{"formula": "La₂PdMgSb₂O₂", "sg": "P4̄m2, no. 115", "xc": "BLYP", "density of states within about 0.2 eV of the Fermi level [states/eV per atom]": 0.335}
{"formula": "Ag₇Al", "sg": "Fmmm, no. 69", "case": "+4.5% shear strain between [010] and [100]", "xc": "optB88-vdW", "density of states within about 0.2 eV of the Fermi level [states/eV per atom]": 0.279}
{"formula": "Sr₂PtIn₃Ga₄", "sg": "P4̄m2, no. 115", "xc": "HISS", "remark": "doubtful", "density of states within about 0.2 eV of the Fermi level [states/eV per atom]": 0.278}
{"formula": "In₃AlP₄", "sg": "R3̄m, no. 166", "case": "+3% uniaxial strain along [0001]", "xc": "r²SCAN", "remark": "doubtful", "density of states within about 0.2 eV of the Fermi level [states/eV per atom]": 0.457, "energy relative to the unstrained cell [meV/atom]": 5.746}
{"formula": "full-Heusler ZrCo₂Ga", "sg": "Fm3̄m, no. 225", "xc": "PBEsol", "density of states within about 0.2 eV of the Fermi level [states/eV per atom]": 0.477, "mean Fermi velocity [10⁵ m/s]": 2.960, "spin polarisation near the Fermi level [%]": 60.74, "shear modulus (Hill average) [GPa]": 77.07, "Young's modulus (Hill average) [GPa]": 202.9, "elastic constant C11 [GPa]": 263.6}
{"formula": "WNi₄", "sg": "I4/m, no. 87", "xc": "revTPSS", "density of states within about 0.2 eV of the Fermi level [states/eV per atom]": 0.931}
{"formula": "Sc₄FePd", "sg": "P4/mmm, no. 123", "case": "on the lattice of Sc4FeCo", "xc": "r²SCAN", "density of states within about 0.2 eV of the Fermi level [states/eV per atom]": 0.680}
{"formula": "RhNi₃Cu₄", "sg": "I4/mmm, no. 139", "case": "at 15 GPa", "xc": "LDA", "density of states within about 0.2 eV of the Fermi level [states/eV per atom]": 1.512, "spin polarisation near the Fermi level [%]": -15.95, "largest spin moment on one atom [μB]": 0.181}
{"formula": "Ru₂AgNiAl₄", "sg": "P4mm, no. 99", "xc": "mTASK", "density of states within about 0.2 eV of the Fermi level [states/eV per atom]": 0.391}
{"formula": "Ca₂LaPt₂PdSn₃", "sg": "Amm2, no. 38", "xc": "HSE06", "density of states within about 0.2 eV of the Fermi level [states/eV per atom]": 0.388}
{"formula": "La₂Ru₄GeSb₃", "sg": "P4̄m2, no. 115", "case": "on the lattice of La2Ni4GeSb3", "xc": "revTPSS", "remark": "doubtful", "density of states within about 0.2 eV of the Fermi level [states/eV per atom]": 0.656}
{"formula": "URuSb₂", "sg": "P4/nmm, no. 129", "xc": "LDA", "density of states within about 0.2 eV of the Fermi level [states/eV per atom]": 1.574, "spin polarisation near the Fermi level [%]": 55.61, "largest spin moment on one atom [μB]": 1.026}